SnC7 (P-43m) by GFN1-xTB (tight binding) → computed band-gap energy 2.84 eV
Pb₅Ge₇ (C2), cell parameters taken from Sn₅Ge₇ by DFT (r2SCAN) → computed band-gap energy 0.00 eV
GeSi₂ (C2/m), +1.5% equibiaxial strain in (001) by DFT (PBEsol) → cell volume per atom 21.4 Å3/atom
VWC (Pmn21), +1.6% uniaxial strain along [100], other dimensions held by revPBE → computed band-gap energy 0.00 eV
Sn₃S₅Se (P3m1), -1.5% equibiaxial strain in (0001) by r2SCAN+D3(BJ) → orientationally averaged effective hole mass (harmonic average) 0.526 m0
KSrHfBiO₆ (F-43m) by DFT (PBE) → cell volume per atom 14.6 Å3/atom
BaPbW₂O₈ (I-4) by PET-MAD-S 1.6 (machine-learned potential) (remark: without LO-TO splitting) → top zone-centre optical mode 929 cm⁻¹
HfZrTi₂Si₈ (C222) by PET-OMat-S (machine-learned potential) → Hill-averaged shear modulus GH 90.39 GPa, Hill-averaged Young's modulus 219.7 GPa, isotropic Poisson ratio (VRH) 0.215, longitudinal wave speed cL in a polycrystal 6.854 km/s, shear sound speed (polycrystalline) 4.129 km/s, θD^el 546.4 K
ThIr₂Si₂ (P4/nmm), -1.5% equibiaxial strain in (001) by SevenNet-0 (machine-learned potential) → lowest zone-center optical phonon frequency (negative if imaginary) 47.31 cm⁻¹
tungsten triselenide (P4/mbm) by DFT (PBEsol) → theoretical density 4.943 g cm⁻³, average nearest-neighbor distance 2.297 Å, unit-cell edge length a 11.97 Å, c 3.944 Å, average first-shell bond length around the Se site 2.843 Å
Ge2HfTiO6 (P4/mmm) by DFT (PBE) → unit-cell edge length a 4.016 Å, c 7.930 Å, theoretical density 6.071 g cm⁻³, average nearest-neighbor distance 2.114 Å
MgCdTe₂ (P3m1) by DFT (PBEsol) (remark: doubtful) → ε∞ (isotropic average) 6.975, directionally averaged long-wavelength refractive index 2.641
CrVCl₆ (R3) by rev-vdW-DF2 → theoretical density 3.009 g cm⁻³, average nearest-neighbor distance 2.346 Å, unit-cell edge length a 5.928 Å, c 17.18 Å, mean V-site bond distance (CN = 6) 2.368 Å
CoHfO₃ (R-3) by DFT (PBE) → bulk modulus 158 GPa
GaYBN₃ (P3m1) by DFT (PBE) (remark: doubtful: it includes the strain energy of another functional's geometry) → E_form -0.32 eV/atom
α-trisilicon tetranitride by DFT (PBE) → unit-cell edge length a 7.809 Å, c 5.661 Å, theoretical density 3.117 g cm⁻³, average nearest-neighbor distance 1.739 Å, shortest N–neighbor distance in the first coordination shell 1.733 Å, longest center-to-vertex distance in the N coordination polyhedron 1.761 Å [lab value: a = 7.748 Å (α, X-ray diffraction), density = 3.2 g/cm³ (α, 300 K)]